Simulation summary

compound  space group  theory  second-order elastic constant C11 [GPa]  second-order elastic constant C12 [GPa]  second-order elastic constant C13 [GPa]  second-order elastic constant C22 [GPa]  second-order elastic constant C23 [GPa]  second-order elastic constant C33 [GPa]
Ba7Fe6S14  C2/c, no. 15  r2SCAN+rVV10  59.5  31.0  31.0  74.5  31.5  81.8